Computed values

Q: What does MACE-MPA-0 (machine-learned potential) give for a neutral Te vacancy (site 3 of 4) in Mo3VTe8 [P-6m2] (36-atom cell, from the pure elements) (remark: doubtful: it includes the strain energy of another functional's geometry)?
A: The E_form is 2.0 eV.

Task: estimate the DFT-LDA result for a neutral interstitial hydrogen atom in CdSn7O8 [Pmm2] (32-atom supercell, elemental reference states) (remark: doubtful: it includes the strain energy of another functional's geometry).
Answer: E_form -0.3 eV

Task: estimate the PET-OMAD-S (machine-learned potential) result for a (11-20)-oriented Cd2HgSe2Te surface [P3m1] (8.8 Å thick layer).
Answer: E_surf 0.2 J/m2

Task: estimate the hybrid DFT (HSE06) result for Te substituting for Sb in CsSnSb [P63mc] (1 in 8) (remark: doubtful).
Answer: M_tot per cell 0.000 μB and maximum local spin moment 0.000 μB